Compound; Space group; System; observed; Functional; Remark; Result
monoclinic RbLiCdO2; #12; (001) biaxial strain, ε = +3%; -; r2SCANh; -; theoretical smallest direct gap 2.410 eV
hexagonal RuB; #194; -; -; SOGGA; -; volume 10 Å³/atom
AuPt; Pmmn; -; Au0.5Pt0.5 (alloy): resistivity 43.5 μΩ cm (quenched single-phase solid solution, approximate maximum near 50% Au); r2SCAN; -; resistivity at 300 K 11 μΩ cm
tetragonal KTaAs2; #122; -; -; HSE06; without LO-TO splitting; highest zone-center phonon 304 cm-1
orthorhombic InAl3AsBi3; #38; -; -; PET-MAD-S 1.6 (machine-learned potential); -; bulk modulus 47 GPa
tetragonal Sr2Fe2OSe2F2; #139; at 4 gigapascals; -; PBEsol+SOC; -; magnetic moment 0.9 μB/atom
MgZn4HgSe4Te2; Cm; -; -; PBEsol; -; "hole mass (harmonic mean over directions) 0.194 m_e; shear modulus (Hill average) 21.04 GPa; Young's modulus (Hill average) 55.83 GPa; highest zone-centre vibration of the computed cell 254.6 cm⁻¹; energy of mixing from MgZn5Se4Te2 and MgHg5Se4Te2 in the P31m structure 4.819 meV/atom; Poisson's ratio (Hill average) 0.327"
cubic Mo3Ir; #223; -; -; LDA; -; volume 15 Å³/atom